Calculated properties

With PBEsol+D3(BJ), we obtain for SrBeAsH (P3m1) a theoretical E_gap of 1.29 eV.

With r²SCAN+D3(BJ), we obtain for Na2BeS2 (Ibam) a theoretical E_gap of 4.25 eV.